{"formula": "scandium at the Σ5 (310)[001] symmetric tilt grain boundary in bcc molybdenum", "case": "one solute atom per 0.78 nm²", "xc": "r2SCAN", "remark": "not checked against measurements", "FS segregation energy with the solute in its most stable site on either fracture surface, substitutional site in bulk Mo as zero (negative = bound) [eV]": -1.71}